At the GGA-PBEsol level, In$_{2}$Ga$_{2}$GeO$_{8}$ (C2/m) (-1% (001) biaxial strain) shows a mean atomic volume of 12.4 A^3/atom.